Simulation summary

* MgZrRuPt (space group F-43m): DFT (r2SCAN) interband imaginary permittivity ε″ at 3 eV 16, interband imaginary permittivity ε″ at 5 eV 11
* K3In2Bi2 (space group Immm): r²SCAN+rVV10 bandgap calculated with spin–orbit coupling (SOC) 0.00 eV
* CsCu<sub>2</sub>I<sub>2</sub>Cl (space group P2<sub>1</sub>/m): r²SCAN+rVV10 Cu–Cl nearest-neighbor distance 2.38 Å, Cu–I nearest-neighbor distance 2.59 Å, Cs–Cl nearest-neighbor distance 3.49 Å
* Sr<sub>2</sub>Ag (space group C2/m): DFT (r2SCAN) interband imaginary permittivity ε″ at 3 eV 2.5, interband imaginary permittivity ε″ at 5 eV 2.1
* Ba<sub>2</sub>CuMgSb<sub>2</sub>F<sub>14</sub> (space group P-1): r²SCAN+U valence band edge splitting ΔE<sub>v</sub> between spin channels 0.02 eV, energy separation between the spin-up and spin-down conduction band minima 2.60 eV
* monoclinic TmO(OH): DFT (r2SCAN) (remark: 4f levels left out) E<sub>hull</sub> 0.0 meV/atom, crystal density 8.08 g/cc
* BaRuGe2 (space group P21/m): DFT (r2SCAN) EFG tensor eigenvalue V<sub>zz</sub> for Ba -2.22 ×10²¹ V/m², η<sub>Q</sub>(Ba) 0.16, Ba NQCC (absolute value) 12.7 MHz, frequency of the uppermost Ba NQR line 6.36 MHz, EFG tensor eigenvalue V<sub>zz</sub> for Ru -1.68 ×10²¹ V/m², η<sub>Q</sub>(Ru) 0.55
* Sr<sub>4</sub>SiAs<sub>4</sub> (space group P4<sub>2</sub>/nmc): r²SCAN+rVV10 EFG tensor eigenvalue V<sub>zz</sub> for Sr -2.51 ×10²¹ V/m², η<sub>Q</sub>(Sr) 0.91, Sr NQCC (absolute value) 18.5 MHz, frequency of the uppermost Sr NQR line 2.87 MHz, EFG tensor eigenvalue V<sub>zz</sub> for Si 0.193 ×10²¹ V/m², η<sub>Q</sub>(Si) 0.00
* Ta<sub>2</sub>Nb<sub>3</sub>Mo<sub>2</sub> (space group R-3m): DFT (r2SCAN) absorption cross section per unit volume of a small sphere in water from 400 to 700 nm 12 μm²/μm³, absorption cross section per unit volume of a small sphere in water from 700 to 1350 nm 4.3 μm²/μm³
* Sc<sub>3</sub>Hf<sub>3</sub>NbN<sub>8</sub> (space group R-3m): DFT (r2SCAN) Hf NQCC (absolute value) 294 MHz, frequency of the uppermost Hf NQR line 61.2 MHz, EFG tensor eigenvalue V<sub>zz</sub> for Nb -0.04 ×10²¹ V/m²
* Mn<sub>2</sub>CrO<sub>4</sub> (space group C2/c): r²SCAN+U m*<sub>DOS</sub> (electrons) 2.0 m_e, effective density of states for electrons at room temperature 7.3e+19 cm⁻³, ΔE to next CB (same spin) 1.37 eV, hole effective mass m<sub>p</sub>* 3.4 m_e, hole DOS mass m<sub>dh</sub> 6.2 m_e, N<sub>V</sub> (300 K) 3.9e+20 cm⁻³
* RbBa2BiO5 (space group Immm): r²SCAN shifted to the HSE06 gap long-wavelength limit of the optical refractive index n<sub>∞</sub> 1.96, ion-clamped dielectric constant 3.86, index of refraction n for 589 nm light 2.03, optical anisotropy Δn in the long-wavelength limit 0.067, Δn(589 nm) 0.078, Abbe number V<sub>d</sub> 17